{"compound": "hydroxylated β-Ga2O3(010), with 5.8 terminal OH and 5.8 bridging OH per nm²", "system": "surface Ga atom (bonded to 4 O, and to O of the adsorbate; 1.9 Å below the adsorbate-free surface's top heavy atom) beside reacted atomic O (turned into HO2 (with OH from the slab, on Ga)), coverage 0.73 per nm²", "method": "HSE06 ΔSCF on r2SCAN+rVV10 geometries", "remark": "its lab check passed, but had no case like this; other products may be lower", "Ga 2p3/2 relative binding energy (substrate line set to zero) [eV]": 0.11}
{"compound": "bare GaN(10-10)", "system": "surface Ga atom (bonded to 3 N, and to Cl of the adsorbate; 0.1 Å below the adsorbate-free surface's top heavy atom; Ga-N 1.84 to 1.95 Å, Ga-adsorbate Cl 2.34 Å; one of 2 alike) beside intact adsorbed TaCl5, coverage 1.01 per nm²", "method": "PBEsol ΔSCF on r2SCAN+rVV10 geometries", "remark": "its lab check passed, but had no case like this; partly dissociated, with a bond stretched by over 18%", "Ga 2p3/2 relative binding energy (substrate line set to zero) [eV]": 0.24}
{"compound": "clean (110) surface of GaAs", "system": "surface Ga atom (bonded to 3 As, and to F of the adsorbate; 0.3 Å below the adsorbate-free surface's top heavy atom; one of 4 alike) beside reacted SF6 (split into F3S (with no bond to the surface) and 3 × F (on Ga)), coverage 0.74 × 10¹⁴ cm⁻²", "method": "PBEsol ΔSCF on r2SCAN+rVV10 geometries", "remark": "its lab check passed, but had no case like this; other products may be lower", "Ga 2p3/2 relative binding energy (substrate line set to zero) [eV]": 0.35}